Crystal & Symmetry & Case & Method & Remark & Result \\
\hline
Au$_2$Ti & #63 & - & mBEEF & - & magnetic moment 0.37 μB per atom \\
InB2 & P6/mmm & - & DFT-PBEsol & - & density 6.555 g/cm³; mean distance to the nearest neighbour 2.112 Å; lattice constant a 3.128 Å; lattice constant c 4.078 Å; mean distance from In to its 12 nearest neighbours 2.724 Å \\
Zr$_3$Ru$_2$Ir & #123 & - & PBEsol+DMFT & - & largest lasting moment of a d shell in the paramagnet 0.097 μB; largest instantaneous moment of a d shell 1.476 μB; mass enhancement of the quasiparticles 1.074 \\
ZrTiIr$_4$Cu$_2$ & #123 & periodic 2/2 multilayer & DFT-PBEsol & - & formation energy -0.53 eV per atom \\
laitakarite (Bi$_4$Se$_2$S) & - & - & HSE06+D3(BJ) & - & volume 28.0 Å³ per atom \\
Nb$_2$SiB & #194 & - & DFT-PBEsol & - & density of states within about 0.4 eV of the Fermi level 0.430 states/eV per atom \\
TaMnFe & #74 & - & DFT-PBEsol & - & calculated band gap 0.00 eV \\
TaWRu$_4$In$_2$ & #164 & periodic 3/3 multilayer & DFT-PBEsol & - & formation energy -0.09 eV per atom \\
CoPd$_2$InSb & #187 & - & RPA@r2SCAN & doubtful: it includes the strain energy of another functional's geometry & formation energy -0.26 eV per atom \\
PtSn4-type IrSn$_4$ & - & - & DFT-HSE06 & doubtful: it includes the strain energy of another functional's geometry & formation energy -0.24 eV per atom \\
A15 Mo$_3$Ge & - & - & r2SCAN-L & - & density of states within about 0.4 eV of the Fermi level 0.515 states/eV per atom \\
CrFeNi8 & P4/m & 1 + 1 superlattice & SevenNet-l3i5 (machine-learned potential) & - & volume 10.9 Å³ per atom \\
V$_4$PdIn & #65 & - & vdW-DF-cx & doubtful: it includes the strain energy of another functional's geometry & formation energy -0.11 eV per atom \\
CuAuS2F2 & P2/m & 1 + 1 superlattice & r2SCAN+D3(BJ) & - & density of states within about 0.4 eV of the Fermi level 0.504 states/eV per atom \\
LaCuHg$_2$ & #63 & - & vdW-DF3-opt2 & - & density of states within about 0.4 eV of the Fermi level 0.652 states/eV per atom \\
BaPtGaSnGe & Amm2 & 2 + 2 superlattice & MACE-MPA-0 (machine-learned potential) & - & shear modulus (Hill average) 30.35 GPa; Young's modulus (Hill average) 78.40 GPa; Poisson's ratio (Hill average) 0.292; longitudinal speed of sound in a polycrystal 3.550 km/s; transverse speed of sound in a polycrystal 1.925 km/s; elastic Debye temperature 221.5 K \\
CuRuAl2 & P4/mmm & 2 + 2 superlattice & DFT-PBEsol & - & density of states within about 0.4 eV of the Fermi level 0.403 states/eV per atom \\
Fe3Co3Pt2 & Pmm2 & 1 + 1 superlattice & DFT-r2SCAN & doubtful: it includes the strain energy of another functional's geometry & formation energy -0.08 eV per atom \\
CrMoO$_4$ & #160 & periodic 1/1 multilayer & LAK & - & calculated band gap 0.00 eV \\
Zr$_2$HfGeO$_8$ & #2 & periodic 2/2 multilayer & DFT-HSE06 & - & calculated band gap 5.78 eV \\
CrFeIrPt & #25 & periodic 1/1 multilayer & WC & not the ground state & calculated band gap 0.00 eV \\
InSb2Se & - & sheet, two layers, parallel, Sb over Sb & HSE06+D3(BJ) & - & density of states within about 0.2 eV of the Fermi level 0.324 states/eV per atom \\
CdCoNiIn & #216 & - & DFT-PBEsol & not the ground state & density of states within about 0.4 eV of the Fermi level 0.801 states/eV per atom; spin polarisation near the Fermi level -22.71 %; largest spin moment on one atom 0.605 μB \\
Fe2CoPdNi4 & P4/mmm & 1 + 1 superlattice & AM05 & - & magnetic moment 1.28 μB per atom \\